At the r2SCAN+rVV10 level, Rb$_4$U$_3$PuSe$_8$ in R-3m, rhombohedral shows a Pu 5f orbital occupancy per atom of 5.4, a barycentre of the filled part of the Pu 5f band referenced to the Fermi energy of -1.14 eV, a Se 4p orbital occupancy per atom of 4.7 and a barycentre of the filled part of the Se 4p band referenced to the Fermi energy of -3.43 eV.
At the DFT (r2SCAN) level, La$_4$PtAg$_3$ in Pmm2, orthorhombic shows an Ag 4d orbital occupancy per atom of 9.7 and a barycentre of the filled part of the Ag 4d band referenced to the Fermi energy of -5.31 eV.
According to DFT (r2SCAN), Sc$_4$Ag$_3$ in I4/mmm, tetragonal has a Sc 3d orbital occupancy per atom of 1.9, a barycentre of the filled part of the Sc 3d band referenced to the Fermi energy of -1.22 eV, an Ag 4d orbital occupancy per atom of 9.8 and a barycentre of the filled part of the Ag 4d band referenced to the Fermi energy of -5.20 eV.
At the DFT (r2SCAN) level, Cu5Au4Zn in C2/m shows a Cu 3d orbital occupancy per atom of 9.8, a barycentre of the filled part of the Cu 3d band referenced to the Fermi energy of -2.69 eV, an Au 5d orbital occupancy per atom of 9.7, a barycentre of the filled part of the Au 5d band referenced to the Fermi energy of -5.09 eV, a Zn 3d orbital occupancy per atom of 10 and a barycentre of the filled part of the Zn 3d band referenced to the Fermi energy of -7.82 eV.
According to DFT (r2SCAN), Y$_3$Au$_4$Ga$_4$ in Immm, orthorhombic has a Ga 4p orbital occupancy per atom of 2.4 and a barycentre of the filled part of the Ga 4p band referenced to the Fermi energy of -3.17 eV.
According to r2SCAN+rVV10, Ba$_3$Bi$_6$GeSe$_{13}$ in P2$_1$/m, monoclinic has a Ba 5p orbital occupancy per atom of 6.0, an occupied Ba 5p band center relative to the valence band maximum of -12.64 eV, a Bi 6s orbital occupancy per atom of 2.0, an occupied Bi 6s band center relative to the valence band maximum of -10.34 eV, a Bi 6p orbital occupancy per atom of 2.3 and a Ge 4s orbital occupancy per atom of 1.9.
At the DFT (r2SCAN) level, Zr$_2$PdZn in P4/mmm, tetragonal shows a Zr 4d orbital occupancy per atom of 3.2, a barycentre of the filled part of the Zr 4d band referenced to the Fermi energy of -2.09 eV, a Pd 4d orbital occupancy per atom of 9.2, a barycentre of the filled part of the Pd 4d band referenced to the Fermi energy of -3.87 eV, a Zn 3d orbital occupancy per atom of 9.9 and a barycentre of the filled part of the Zn 3d band referenced to the Fermi energy of -7.45 eV.
At the DFT (r2SCAN) level, RbCr3S5 in C2/m shows a Rb 4p orbital occupancy per atom of 6.0, an occupied Rb 4p band center relative to the valence band maximum of -10.98 eV, a Cr 3d orbital occupancy per atom of 4.7, an occupied Cr 3d band center relative to the valence band maximum of -2.13 eV, a S 3p orbital occupancy per atom of 4.8 and an occupied S 3p band center relative to the valence band maximum of -2.83 eV.
According to DFT (r2SCAN), Ba$_3$Bi$_2$CdO$_9$ in P-3m1, trigonal has a Ba 5p orbital occupancy per atom of 5.9, a barycentre of the filled part of the Ba 5p band referenced to the Fermi energy of -10.86 eV, a Bi 6s orbital occupancy per atom of 0.9, a barycentre of the filled part of the Bi 6s band referenced to the Fermi energy of -8.73 eV, a Bi 6p orbital occupancy per atom of 1.1 and a barycentre of the filled part of the Bi 6p band referenced to the Fermi energy of -3.94 eV.
According to r2SCAN+U, InTiMoO6 in P42nm has a Mo 4d orbital occupancy per atom of 3.4, an occupied Mo 4d band center relative to the valence band maximum of -4.08 eV, an O 2p orbital occupancy per atom of 4.9 and an occupied O 2p band center relative to the valence band maximum of -3.11 eV.
At the DFT (r2SCAN) level, Hf2Fe2CoRhAl2 in P-4m2 shows a Rh 4d orbital occupancy per atom of 8.3, an occupied Rh 4d band center relative to the valence band maximum of -3.44 eV, an Al 3p orbital occupancy per atom of 2.4 and an occupied Al 3p band center relative to the valence band maximum of -3.34 eV.
At the DFT (r2SCAN) level, ordered Hf$_{0.5}$Ti$_{2.5}$C$_2$ in C2/m, monoclinic shows a Hf 5d orbital occupancy per atom of 3.0, a Ti 3d orbital occupancy per atom of 2.7, a barycentre of the filled part of the Ti 3d band referenced to the Fermi energy of -2.32 eV, a C 2p orbital occupancy per atom of 3.4 and a barycentre of the filled part of the C 2p band referenced to the Fermi energy of -3.41 eV.
At the DFT (r2SCAN) level, NbFe$_4$Pt in F-43m, cubic shows a Nb 4d orbital occupancy per atom of 4.3, a barycentre of the filled part of the Nb 4d band referenced to the Fermi energy of -2.74 eV, a Fe 3d orbital occupancy per atom of 6.8, a barycentre of the filled part of the Fe 3d band referenced to the Fermi energy of -2.62 eV, a Pt 5d orbital occupancy per atom of 8.9 and a barycentre of the filled part of the Pt 5d band referenced to the Fermi energy of -3.79 eV.
At the r2SCAN+U level, Fe$_5$Cr(PO$_4$)$_6$ in R3, rhombohedral shows an O 2p orbital occupancy per atom of 5.1 and an occupied O 2p band center relative to the valence band maximum of -3.55 eV.
At the DFT (r2SCAN) level, VFe4Ga in C2/m shows a V 3d orbital occupancy per atom of 3.9, a barycentre of the filled part of the V 3d band referenced to the Fermi energy of -2.39 eV, a Fe 3d orbital occupancy per atom of 6.8, a barycentre of the filled part of the Fe 3d band referenced to the Fermi energy of -2.68 eV, a Ga 4s orbital occupancy per atom of 1.2 and a barycentre of the filled part of the Ga 4s band referenced to the Fermi energy of -7.59 eV.
According to DFT (r2SCAN), BaNi$_3$Ge$_2$ in C2/m, monoclinic has a Ge 4p orbital occupancy per atom of 3.4 and a barycentre of the filled part of the Ge 4p band referenced to the Fermi energy of -3.15 eV.
At the r2SCAN+rVV10 level, KPbP in P63mc shows a K 3p orbital occupancy per atom of 6.0, an occupied K 3p band center relative to the valence band maximum of -14.68 eV, a Pb 6s orbital occupancy per atom of 1.7, an occupied Pb 6s band center relative to the valence band maximum of -8.14 eV, a Pb 6p orbital occupancy per atom of 2.3 and a P 3p orbital occupancy per atom of 3.9.
At the r2SCAN+rVV10 level, La$_3$CBi in Cmmm, orthorhombic shows a La 5d orbital occupancy per atom of 2.1, a La 4f orbital occupancy per atom of 0.2, a barycentre of the filled part of the La 4f band referenced to the Fermi energy of -1.59 eV, a C 2p orbital occupancy per atom of 3.1, a barycentre of the filled part of the C 2p band referenced to the Fermi energy of -1.91 eV and a Bi 6s orbital occupancy per atom of 1.6.
According to r2SCAN+U, BaAg2NiF6 in P21/c has a F 2p orbital occupancy per atom of 5.8 and an occupied F 2p band center relative to the valence band maximum of -3.51 eV.
At the DFT (r2SCAN) level, Y2MgSnO6 in R3 shows an Y 4d orbital occupancy per atom of 1.2, an occupied Y 4d band center relative to the valence band maximum of -2.13 eV, a Sn 5s orbital occupancy per atom of 0.6, an occupied Sn 5s band center relative to the valence band maximum of -5.82 eV, a Sn 5p orbital occupancy per atom of 0.9 and an occupied Sn 5p band center relative to the valence band maximum of -3.25 eV.
At the r2SCAN+U level, Sr$_3$Ca$_5$Mn$_3$Fe$_5$O$_{24}$ in P1, triclinic shows a Mn 3d orbital occupancy per atom of 4.8, a barycentre of the filled part of the Mn 3d band referenced to the Fermi energy of -4.07 eV, a Fe 3d orbital occupancy per atom of 5.6, a barycentre of the filled part of the Fe 3d band referenced to the Fermi energy of -5.98 eV, an O 2p orbital occupancy per atom of 5.1 and a barycentre of the filled part of the O 2p band referenced to the Fermi energy of -2.60 eV.
At the r2SCAN+U level, BiMgFe2O6 in R3 shows a Bi 6s orbital occupancy per atom of 1.5, a barycentre of the filled part of the Bi 6s band referenced to the Fermi energy of -8.98 eV, a Bi 6p orbital occupancy per atom of 1.2, a barycentre of the filled part of the Bi 6p band referenced to the Fermi energy of -4.85 eV, a Fe 3d orbital occupancy per atom of 5.7 and a barycentre of the filled part of the Fe 3d band referenced to the Fermi energy of -6.30 eV.
According to r2SCAN+rVV10, BaAsN in P-6m2, hexagonal has a N 2p orbital occupancy per atom of 3.2 and an occupied N 2p band center relative to the valence band maximum of -7.99 eV.
At the DFT (r2SCAN) level, Ti$_2$Pd$_2$Sn in R-3m, rhombohedral shows a Sn 5p orbital occupancy per atom of 3.2 and a barycentre of the filled part of the Sn 5p band referenced to the Fermi energy of -3.49 eV.